Computed values

Crystal, Space group, Functional, Remark, Enthalpy of mixing ΔH_mix from the Fmmm end members La2Ni3Pd4 and La2Ni3Au4 [meV per atom]
La2Ni3Pd3Au, Cm, WC, doubtful: it includes the strain energy of another functional's geometry, -9.715